Crystal & Symmetry & experiment & Theory & Spin moment per Mn atom [Bohr magnetons] \\
\hline
D03 Mn$_3$Si & - & ordered moment 2 μB (Heusler type, for Mn, Mn I site, approximate) & rVV10 & 1.99 \\
α-MnMoO$_4$ & - & - & B3LYP & 4.18 \\
MnB4 & P21/c & - & r2SCAN meta-GGA & 0.73 \\
CuAu-I-type MnPt & - & ordered moment 4.3 μB (tetragonal, for Mn, 290 K) & RPBE & 3.80 \\